First-principles data

- elemental rhodium (Rh), (111)-oriented film, ~11 Å thick, outermost Rh replaced by Co: PBE density of states within about 0.2 eV of the Fermi level 1.447 states/eV per atom, spin polarisation near the Fermi level -18.73 %, largest spin moment on one atom 1.948 μB
- A15 niobium-three-tin [Pm-3n], point defect Cd_Sn, site fraction 1/8: SevenNet-l3i5 (machine-learned potential) substitution energy 1.19 eV
- HfPt3Se4Te4 [P3m1]: PET-MAD-S 1.6 (machine-learned potential) (remark: doubtful: it includes the strain energy of another functional's geometry) formation energy -0.56 eV per atom
- Sn2S3Te [P3m1], neutral S vacancy (site 3 of 3), 24-atom cell: PBE+D3(BJ) mean outward shift of the defect site's first shell of neighbours -0.329 Å, largest shift of a host atom 1.298 Å
- zinc tin nitride (ZnSnN2) [R3m], neutral point defect V_N (next to 3 Sn and 1 Zn), calculated in a cell of 28 atoms: PBE mean outward shift of the defect site's first shell of neighbours -0.021 Å, largest shift of a host atom 0.162 Å
- aluminum fluoride oxide (AlOF) [Pmmn], two-dimensional structure, N = 3 layers: PBE+D3(BJ) ionization potential 7.93 eV
- sodium monoxide (Na2O) [Fm-3m], (111)-oriented surface, film thickness 19.2 Å: LDA electron affinity 1.68 eV
- CsAuBr3 perovskite [I4/mmm], neutral point defect V_Au (2-fold site), pure-element reservoirs, 30-atom supercell: PBE formation energy 1.24 eV
- TiMoN2 [P-6m2], (11-20)-oriented surface, film thickness 5.7 Å: LDA (remark: doubtful: it includes the strain energy of another functional's geometry) surface energy 3.24 J/m²
- carbon (C) [Fmmm], two-dimensional structure, N = 3 layers: LDA (remark: doubtful) cleavage energy 0.17 J/m²
- thortveitite-type lutetium disilicate, (110)-oriented surface, film thickness 10.6 Å: PBE (remark: doubtful: it includes the strain energy of another functional's geometry) surface energy 0.95 J/m²
- antifluorite dilithium telluride, (111)-oriented surface, film thickness 7.4 Å: PBEsol mean distance to the nearest neighbour 2.738 Å, distance between the film's outermost nuclei 5.122 Å, shortest distance between two atoms 2.712 Å
- carborundum (SiC) [R-3m], (11-20)-oriented surface, film thickness 4.6 Å: rev-vdW-DF2 (remark: doubtful: it includes the strain energy of another functional's geometry) surface energy 2.59 J/m² [experiment: SiC (hexagonal, P63mc): mean surface energy 3 J/m²]
- CoCuAl [F-43m], (110)-oriented surface, film thickness 9.7 Å: PBEsol mean distance to the nearest neighbour 2.336 Å, distance between the film's outermost nuclei 8.600 Å, shortest distance between two atoms 2.274 Å
- Cd2SeTe [P-4m2], point defect Sb_Se, Sb doping level: 25%: PBEsol lattice constant a 4.518 Å, lattice constant c 6.236 Å, mean distance from the doped site to its 4 nearest neighbours 2.742 Å, change in volume per atom 1.951 %
- PbSi2N4 [Pm]: GFN1-xTB (tight binding) volume 12.7 Å³ per atom